Computed values

Calculations on wurtzite-derived CdGeN2(100) with r2SCAN+rVV10 yield an ionization energy of 5.41 eV.